Calculated properties

| Crystal | Space group | System | measured | Functional | Remark | Result |
|---|---|---|---|---|---|---|
| tetragonal Ti2AgAl | P4/mmm | using the Ti2RuAl cell parameters | - | MS2 | - | calculated band gap 0.00 eV |
| Ni2Ga4O9 | Pbam | - | - | PBE+U | - | formation energy -1.64 eV/atom |
| tetragonal Cs2InBiCl6 | P4/mmm | +1.5% [110]/[001] shear strain | - | LDA | doubtful | density of states within about 0.2 eV of the Fermi level 0.164 states/eV per atom |
| hcp Cd | P6_3/mmc | (0001) plane strained biaxially by -4.5% | - | PBEsol | - | mean in-plane stress, positive in tension -11.24 GPa |
| trigonal Hf2NbO6 | P-3m1 | - | - | PBE | - | density of states within about 0.2 eV of the Fermi level 0.683 states/eV per atom |
| Si3H | P-3m1 | +1% biaxial strain in the (0001) plane | - | PBEsol0 | - | calculated band gap 2.21 eV |
| orthorhombic TiNb2CN2 | Imm2 | uniaxially strained by +1.5% along [001] | - | PBEsol | - | lattice constant a 3.048 Å; lattice constant b 4.328 Å; lattice constant c 9.439 Å; density 7.301 g/cm³; mean distance to the nearest neighbour 2.144 Å; shortest distance from Nb to its first shell of neighbours 2.165 Å |
| trigonal HfMoN2 | P-3m1 | - | - | SevenNet-l3i5 (machine-learned potential) | - | elastic constant C44 91.18 GPa; Poisson's ratio (Hill average) 0.372; longitudinal speed of sound in a polycrystal 6.554 km/s; transverse speed of sound in a polycrystal 2.957 km/s; elastic Debye temperature 443.2 K |
| Cu2AlGaO4 | P-3m1 | - | - | PBEsol | - | lowest optical phonon at the zone centre (negative if imaginary) 61.22 cm⁻¹; mean electronic relative permittivity 5.787; long-wavelength refractive index (mean over directions) 2.406; birefringence (extraordinary less ordinary index) -0.320 |
| hexagonal TiAlO3 | P6_3/mmc | - | - | SevenNet-0 (machine-learned potential) | - | formation energy -2.74 eV/atom |
| monoclinic SnGe3HfSiN8 | Pm | uniaxially strained by +1.5% along [100], zero transverse strain | - | PBE | - | mean distance to the nearest neighbour 1.870 Å; shortest distance from Ge to its first shell of neighbours 1.859 Å; longest distance from Ge to its first shell of neighbours 1.948 Å |
| tetragonal MoIrCuAl6 | I4mm | - | - | PET-OMat-S (machine-learned potential) | - | volume 17.3 Å³/atom |
| α-W2C | P-3m1 | (0001) plane strained biaxially by +1.6% | - | r2SCAN | - | volume 12.7 Å³/atom |
| trigonal Bi2O3 | P-3m1 | - | Bi2O3 (β, tetragonal, P-421c): band gap = 2.58 eV | LDA | - | calculated smallest direct gap 1.573 eV |
| tetragonal Ni2MnIn | P4/mmm | - | - | SevenNet-0 (machine-learned potential) | - | energy relative to the Fm-3m order 57.20 meV/atom |
| monoclinic HfMoV2O8 | P2 | - | - | PBE | - | net magnetic moment 0.33 μB/atom |